Crystal; Case; Method; Remark; Initial-state chemical shift of the Ga 1s binding energy from its mean in the defect-free film [eV]; Initial-state ΔBE(Ga 1s) vs. the same atom without the defect [eV]
InGaZnO4 (amorphous); "Ga atom (bonded to 4 O; to 5 O without the defect; 2.02 Å from the defect) at an O vacancy holding one H (charge +1; as H on metal; the missing O was bonded to 1 In, 1 Ga and 2 Zn; nearest metals Ga at 2.0 Å, Zn at 2.2 Å, Zn at 2.4 Å, In at 3.0 Å and Ga at 3.1 Å)"; r2SCAN; "not checked against measurements; a learned potential made the glass; without the cell's charged background, about 0.2 eV higher per unit of positive charge; with the core hole its sign may differ"; 0.19; 0.30